DFT results

[r2SCAN] monoclinic Ra3Ga3NbSi2O14 [#5]: theoretical density = 6.20 g cm⁻³, energy relative to competing phases = 20 meV atom⁻¹, E_coh = 5.78 eV/atom
[r2SCAN] cubic ZnBe3Se4 [#215]: theoretical density = 4.57 g cm⁻³, energy relative to competing phases = 25 meV atom⁻¹, E_coh = 3.76 eV/atom
[r²SCAN+rVV10] tetragonal CuGaI4 [#82]: theoretical density = 5.04 g cm⁻³, energy relative to competing phases = -27 meV atom⁻¹, E_coh = 2.62 eV/atom
[r²SCAN+rVV10] BaBr2 [P4/n]: theoretical density = 4.61 g cm⁻³, energy relative to competing phases = 20 meV atom⁻¹, E_coh = 4.27 eV/atom [observed: BaBr2 (Pnma): density 4.78 g/cm³ (298 K), cohesive energy 3.97 eV per atom]
[r2SCAN] orthorhombic TiPd2 [#71]: theoretical density = 9.51 g cm⁻³, energy relative to competing phases = -11 meV atom⁻¹, E_coh = 4.94 eV/atom, density of states at the Fermi level = 0.46 per eV per atom
[optB86b-vdW] orthorhombic WI2F6 [#69]: theoretical density = 4.81 g cm⁻³, energy relative to competing phases = 36 meV atom⁻¹, density of states at the Fermi level = 0.19 per eV per atom
[r2SCAN] AuCu3-type YSn3 [#221]: theoretical density = 7.14 g cm⁻³, energy relative to competing phases = 82 meV atom⁻¹, E_coh = 3.87 eV/atom, density of states at the Fermi level = 0.60 per eV per atom
[r²SCAN+rVV10] monoclinic RbSbSe2 [#15]: theoretical density = 4.28 g cm⁻³, energy relative to competing phases = 20 meV atom⁻¹, E_coh = 3.06 eV/atom
[r2SCAN] SmThN2Cl [P3m1]: theoretical density = 7.41 g cm⁻³, energy relative to competing phases = 14 meV atom⁻¹
[r2SCAN] monoclinic AlB2P3O12 [#5]: theoretical density = 2.94 g cm⁻³, energy relative to competing phases = 30 meV atom⁻¹, E_coh = 5.92 eV/atom
[r²SCAN+rVV10] rhombohedral Rh2Ge3Te3 [#148]: theoretical density = 7.43 g cm⁻³, E_coh = 4.31 eV/atom, density of states at the Fermi level = 0.005 per eV per atom
[r²SCAN+rVV10] cubic SrRhAs [#198]: theoretical density = 6.42 g cm⁻³, energy relative to competing phases = -30 meV atom⁻¹, E_coh = 4.60 eV/atom, density of states at the Fermi level = 0.22 per eV per atom
[r2SCAN] hexagonal V2CS [#194]: theoretical density = 5.37 g cm⁻³, E_coh = 5.82 eV/atom, density of states at the Fermi level = 0.676 per eV per atom
[r2SCAN] TaVH2 [P2/m]: theoretical density = 10.67 g cm⁻³, energy relative to competing phases = 53 meV atom⁻¹, E_coh = 4.53 eV/atom, density of states at the Fermi level = 0.28 per eV per atom
[r2SCAN] hexagonal Mg3IrAl5 [#189]: theoretical density = 4.28 g cm⁻³, E_coh = 3.61 eV/atom, density of states at the Fermi level = 0.389 per eV per atom
[r2SCAN] hexagonal TiAs [#194]: theoretical density = 5.90 g cm⁻³, energy relative to competing phases = -156 meV atom⁻¹, E_coh = 4.84 eV/atom, density of states at the Fermi level = 0.47 per eV per atom
[r²SCAN+rVV10] cubic Cs6HgBi2 [#225]: theoretical density = 5.13 g cm⁻³, E_coh = 1.38 eV/atom, density of states at the Fermi level = 1.017 per eV per atom
[r²SCAN+rVV10] Cs2AuF [Cmcm]: theoretical density = 6.12 g cm⁻³, energy relative to competing phases = 24 meV atom⁻¹, E_coh = 3.16 eV/atom
[r2SCAN] cubic LiHfRh2 [#225]: theoretical density = 10.96 g cm⁻³, energy relative to competing phases = -51 meV atom⁻¹, E_coh = 5.44 eV/atom, density of states at the Fermi level = 0.42 per eV per atom
[r2SCAN] orthorhombic Rb2ZnO2 [#63]: theoretical density = 4.17 g cm⁻³, energy relative to competing phases = 82 meV atom⁻¹, E_coh = 3.08 eV/atom
[r²SCAN+rVV10] trigonal NaLi3N [#156]: theoretical density = 1.20 g cm⁻³, energy relative to competing phases = 56 meV atom⁻¹, E_coh = 2.47 eV/atom, density of states at the Fermi level = 0.12 per eV per atom
[r2SCAN] YbHgSn [P-62m]: theoretical density = 10.55 g cm⁻³, energy relative to competing phases = 47 meV atom⁻¹, E_coh = 2.45 eV/atom, density of states at the Fermi level = 0.45 per eV per atom
[r2SCAN] cubic LiFeAlSi [#216]: theoretical density = 4.10 g cm⁻³, energy relative to competing phases = 146 meV atom⁻¹, E_coh = 3.76 eV/atom, density of states at the Fermi level = 0.57 per eV per atom
[r2SCAN] tetragonal YCoNiB2 [#119]: theoretical density = 6.47 g cm⁻³, E_coh = 5.69 eV/atom, density of states at the Fermi level = 0.424 per eV per atom
[r2SCAN] monoclinic CrSiP [#12]: theoretical density = 4.75 g cm⁻³, E_coh = 4.05 eV/atom
[PBEsol] Ca2Cu2Ga [Immm]: theoretical density = 4.60 g cm⁻³, density of states at the Fermi level = 0.47 per eV per atom
[vdW-DF3-opt2] alpha-ThC2 [#15]: theoretical density = 9.23 g cm⁻³, energy relative to competing phases = -32 meV atom⁻¹, density of states at the Fermi level = 0.38 per eV per atom [observed: density 8.96 g/cm³ (monoclinic)]
[r2SCAN] B2 TmMg [#221]: theoretical density = 6.11 g cm⁻³, density of states at the Fermi level = 1.12 per eV per atom
[r2SCAN] tetragonal LuAu3 [#139]: theoretical density = 16.68 g cm⁻³, energy relative to competing phases = 44 meV atom⁻¹, E_coh = 4.34 eV/atom, density of states at the Fermi level = 0.36 per eV per atom
[r2SCAN] delafossite CuCoO2 [R-3m]: theoretical density = 6.56 g cm⁻³, energy relative to competing phases = -60 meV atom⁻¹, E_coh = 4.69 eV/atom
[r²SCAN+rVV10] cubic LiMnSb [#216]: theoretical density = 4.60 g cm⁻³, E_coh = 3.06 eV/atom
[PBE] tetragonal Tl2HgI4 [#82]: theoretical density = 4.73 g cm⁻³, energy relative to competing phases = 49 meV atom⁻¹, E_coh = 1.82 eV/atom